DFT results

unsupported 8-cation-layer (110) slab cleaved from ferroelectric o-ZrO2 (Pca21), polar axis c, with 3 H2O taken up on each face per 37 Å² cell / r²SCAN+rVV10 (remark: not checked against measurements) / surface stress f_xx (x along the 5.08 Å cell edge, tensile > 0): -0.36 N/m / surface stress component perpendicular to the 5.08 Å axis (positive in tension): -0.49 N/m / absolute shear surface stress along the 5.08 Å lattice vector: 0.00 N/m